Q: What does r2SCAN meta-GGA give for paired Rh and Si vacancies in rhodium silicide (P213, #198) (remark: not checked against measurements)?
A: The association energy (positive = bound) for Si vacancy and Rh vacancy is 0.18 eV.

Q: What does r2SCAN+rVV10 give for a V_S+V_S pair on neighbouring sites spanning the layer of free-standing 1T-SnS2 monolayer (remark: depends on the cell's size; not checked against measurements)?
A: The association energy (positive = bound) for neutral defects is 1.35 eV.

Q: What does HSE06 hybrid DFT give for complex of P_Se and an adjacent in-plane V_Se in a free-standing 2H-phase WSe2 monolayer (remark: not checked against measurements)?
A: The association energy (positive = bound) for neutral defects is 0.10 eV.

Task: estimate the rev-vdW-DF2 result for complex of N_Se and an adjacent in-plane V_Se in a free-standing 2H-phase MoSe2 monolayer (remark: not checked against measurements).
Answer: association energy (positive = bound) for neutral defects 0.08 eV

Task: estimate the HSE06 hybrid DFT result for complex of W_S and an adjacent in-plane V_S in a free-standing 2H-phase WS2 monolayer (remark: not checked against measurements).
Answer: association energy (positive = bound) for neutral defects 0.73 eV

Q: What does rev-vdW-DF2 give for C substituting for S beside an empty S site in the other S sublayer of an unsupported 2H-MoS2 monolayer (remark: not checked against measurements)?
A: The association energy (positive = bound) for neutral defects is 1.13 eV.

Q: What does HSE06 hybrid DFT give for a V_S+V_S pair on neighbouring sites spanning the layer of free-standing 1T-PtS2 monolayer (remark: not checked against measurements)?
A: The association energy (positive = bound) for neutral defects is -0.44 eV.

Task: estimate the r2SCAN meta-GGA result for paired Al and Ti vacancies in titanium trialuminide (I4/mmm, #139) (Al3Ti-type structure) (remark: not checked against measurements; uses lower magnetic states in which it wasn't relaxed).
Answer: association energy (positive = bound) for Al vacancy and Ti vacancy 0.41 eV

Task: estimate the rev-vdW-DF2 result for free-standing monolayer 2H-MoTe2 with V replacing Mo beside a missing Te atom (remark: not checked against measurements).
Answer: association energy (positive = bound) for neutral defects -0.29 eV

Q: What does RPBE give for Mo on Al's site paired with one Al vacancy in Al5Mo (R-3c) (remark: not checked against measurements)?
A: The association energy (positive = bound) for Al vacancy and Mo on Al's site is 0.02 eV.

Q: What does HSE06 hybrid DFT give for a V_S+V_S pair on neighbouring sites spanning the layer of free-standing 1T-HfS2 monolayer (remark: depends on the cell's size; not checked against measurements)?
A: The association energy (positive = bound) for neutral defects is -0.07 eV.

Q: What does r2SCAN meta-GGA give for Ca_Al–V_Al defect complex in intermetallic Al4Ca (I4/mmm, #139) (remark: not checked against measurements)?
A: The association energy (positive = bound) for Al vacancy and Ca on Al's site is 1.36 eV.

Task: estimate the rev-vdW-DF2 result for the intra-sublayer S divacancy in free-standing 1T-phase monolayer ZrS2 (remark: depends on the cell's size; not checked against measurements).
Answer: association energy (positive = bound) for neutral defects -0.18 eV

Q: What does r2SCAN meta-GGA give for Hf on Si's site paired with one Si vacancy in Hf2Si (I4/mcm) (remark: not checked against measurements)?
A: The association energy (positive = bound) for Si vacancy and Hf on Si's site is 0.88 eV.

Q: What does RPBE give for Ru_Si–V_Si defect complex in ruthenium monosilicide (Pm-3m, #221) (remark: not checked against measurements; uses lower magnetic states in which it wasn't relaxed)?
A: The association energy (positive = bound) for Si vacancy and Ru on Si's site is 0.06 eV.

Task: estimate the rev-vdW-DF2 result for a vacancy of Se beside a vacancy of Se in the same plane in free-standing monolayer 1T-HfSe2 (remark: depends on the cell's size; not checked against measurements).
Answer: association energy (positive = bound) for neutral defects -0.27 eV

Q: What does RPBE give for paired Cu and Al vacancies in copper dialuminide (I4/mcm, #140) (remark: not checked against measurements)?
A: The association energy (positive = bound) for Al vacancy and Cu vacancy is 0.05 eV.

Task: estimate the r2SCAN meta-GGA result for Co_Si–V_Si defect complex in cobalt disilicide (Fm-3m, #225) (remark: not checked against measurements; its lowest form is 2 × Si vacancy plus Co interstitial).
Answer: association energy (positive = bound) for 2 × Si vacancy and Co interstitial 0.87 eV

Q: What does RPBE give for Al_Pd–V_Pd defect complex in intermetallic Pd2Al3 (P-3m1, #164) (remark: not checked against measurements)?
A: The association energy (positive = bound) for Pd vacancy and Al on Pd's site is 0.20 eV.

Q: What does HSE06 hybrid DFT give for a double tellurium vacancy on adjacent sites of one atomic plane in suspended monolayer 2H-WTe2 (remark: not checked against measurements)?
A: The association energy (positive = bound) for neutral defects is 0.06 eV.

Q: What does HSE06 hybrid DFT give for Sb_B–V_N complex in free-standing monolayer h-BN (remark: depends on the cell's size; not checked against measurements)?
A: The association energy (positive = bound) for neutral defects is 3.62 eV.

Q: What does r2SCAN meta-GGA give for Al_Os–V_Os defect complex in intermetallic OsAl (Pm-3m, #221) (remark: not checked against measurements; uses lower magnetic states in which it wasn't relaxed)?
A: The association energy (positive = bound) for Os vacancy and Al on Os's site is 0.21 eV.

Q: What does r2SCAN meta-GGA give for Mo_Al–V_Al defect complex in intermetallic Al8Mo3 (C2/m, #12) (beta = 101°) (remark: not checked against measurements; uses lower magnetic states in which it wasn't relaxed)?
A: The association energy (positive = bound) for Al vacancy and Mo on Al's site is 1.32 eV.

Task: estimate the r2SCAN meta-GGA result for Sc_Si–V_Si defect complex in scandium monosilicide (Cmcm, #63) (remark: not checked against measurements; uses lower magnetic states in which it wasn't relaxed).
Answer: association energy (positive = bound) for Si vacancy and Sc on Si's site 1.28 eV

Q: What does r2SCAN meta-GGA give for Ni on Si's site paired with one Si vacancy in Ni3Si (Pm-3m) (remark: not checked against measurements; uses lower magnetic states in which it wasn't relaxed)?
A: The association energy (positive = bound) for Si vacancy and Ni on Si's site is 0.07 eV.

Q: What does RPBE give for paired Al and W vacancies in intermetallic Al5W (P6322, #182) (remark: not checked against measurements; uses lower magnetic states in which it wasn't relaxed)?
A: The association energy (positive = bound) for Al vacancy and W vacancy is 0.32 eV.

Q: What does RPBE give for paired Al and Ta vacancies in tantalum trialuminide (I4/mmm, #139) (Al3Ti-type structure) (remark: not checked against measurements)?
A: The association energy (positive = bound) for Al vacancy and Ta vacancy is 0.08 eV.

Task: estimate the DFT (PBEsol) result for Al_Mo–V_Mo defect complex in intermetallic Mo3Al (Pm-3n, #223) (remark: not checked against measurements).
Answer: association energy (positive = bound) for Mo vacancy and Al on Mo's site 0.74 eV

Q: What does DFT (PBEsol) give for paired Al and Ir vacancies in intermetallic Al3Ir (P63/mmc, #194) (remark: not checked against measurements; the crystal distorts easily, so it may depend on the cell; may not be converged with the cell's size)?
A: The association energy (positive = bound) for Al vacancy and Ir vacancy is 0.50 eV.

Q: What does r2SCAN meta-GGA give for paired Ir and Si vacancies in iridium monosilicide (Pnma, #62) (remark: not checked against measurements; the perfect crystal would probably distort at 0 K; the crystal distorts easily, so it may depend on the cell; may not be converged with the cell's size)?
A: The association energy (positive = bound) for Si vacancy and Ir vacancy is 0.61 eV.

Task: estimate the r2SCAN meta-GGA result for Si_Nb–V_Nb defect complex in niobium disilicide (P6222, #180) (remark: not checked against measurements).
Answer: association energy (positive = bound) for Nb vacancy and Si on Nb's site 0.36 eV

Task: estimate the RPBE result for paired Hf and Al vacancies in intermetallic HfAl (Cmcm, #63) (remark: not checked against measurements).
Answer: association energy (positive = bound) for Al vacancy and Hf vacancy 0.57 eV